Computed values

Within LAK on r²SCAN geometries, Zn2SnO4 (P4122) with Ti on 6.25% of the Sn sites (7.7×10²⁰ cm⁻³) (periodic array of neutral dopants, at the undoped r2SCAN lattice, no spin-orbit coupling) (remark: not checked against measurements) is found to have a band velocity relative to the undoped band's (corrected for the array's band folding, conduction band, at the level that one electron per dopant would reach) of 0.96, a spectral weight kept by the unfolded band (conduction band, at the level that one electron per dopant would reach) of 94 %, a share of the band on Ti (conduction band, at the level that one electron per dopant would reach) of 2.7 % and a share of the band on the replaced atom before doping (conduction band, at the level that one electron per dopant would reach) of 1.4 %.